Computed values

Crystal & Case & Method & Remark & Band position with Morse anharmonic correction [cm⁻¹] \\
\hline
hydroxylated α-cristobalite SiO2(101) (single silanols, 4.9 OH/nm²) & band of the O-H stretch of hydrogen-bonded OH bonded to Si (one mode per cell) at the reacting site after the step O-Ru(C5H5)* + H2O + H2O → O-Ru(OH)* + CpH + H2O (earlier: RuCp2 binds at O-H and loses Cp as CpH), cell area 1.6 nm² & r2SCAN+rVV10 & such values missed their lab check in r2SCAN+rVV10; the product may have lower forms; rough for a hydrogen-bonded group & 3037 \\